First-principles data

Calculations on the gas-phase reaction GeH3(OtBu) → GeH3(OH) + Me2C=CH2 with PBE0-D3(BJ) (remark: not checked against measurements) yield a ΔH(298 K) of reaction of 63.2 kJ mol⁻¹ and a reaction entropy ΔSr (298 K, 1 bar) of 175 J/(mol K). With CCSD(T)//PBE0-D3(BJ), we obtain for the gas-phase reaction TiCp2HCl → TiCp2 + HCl (remark: not checked against measurements) a ΔH(298 K) of reaction of 221.5 kJ mol⁻¹. With ωB97M(2)//PBE0-D3(BJ), we obtain for the gas-phase reaction Al(N(CH3)2)F2 → Al(N(CH3)2)F + F (remark: not checked against measurements) an enthalpy change for the reaction at 298 K of 648.6 kJ mol⁻¹. With PBE0-D3(BJ)//ωB97X-D3(BJ), we obtain for the gas-phase reaction Al(CH3)3 + SiH(OSiH3)3 → Al(Si(OSiH3)3)(CH3)2 + CH4 (second reactant: a molecular model of a hydride; surface modeled: silica) (remark: not checked against measurements; the new group bends back onto the metal, which a surface may not allow) a molar reaction enthalpy ΔrH at T = 298 K of -3.9 kJ mol⁻¹.